Calculations on Au at the Σ3 (110) twist grain boundary in bcc Mo (one solute atom per 0.84 nm²) with PBEsol (remark: the same calculation in r2SCAN missed its lab check) yield a solute binding energy at the most stable site relative to a substitutional site in bulk Mo, negative if bound of -0.43 eV.